H interstitial in amorphous InGaZnO₄ (cooling rate 3 K/ps), charge -1, as a hydroxyl whose O is bonded to Zn at 1.94 Å, In at 2.41 Å, with the next O 1.84 Å from H
functional: DFT-r2SCAN
remark: a learned potential made the glass; this method's wavenumbers just missed their lab check
ν_O-H (harmonic): 3604 cm^-1
O–H bond length: 0.971 Å
Bader atomic charge of H: 0.56 e

SiO₂ (amorphous, dried, strained and exposed Si, free OH: 1.4/nm²), F atom (bonded to Hf; one of 3 alike) of intact adsorbed HfF4, coverage 0.69 per nm²
functional: HSE06 ΔSCF on r²SCAN+rVV10 geometries
remark: not checked against measurements; one small patch, and a learned potential made the glass; the surface is metastable, as it has a lower form; partly dissociated, with a bond stretched by over 18%; at best metastable, as a reacted form is lower
F 1s CLS vs. Hf-bonded F in gas-phase HfF₄: -1.73 eV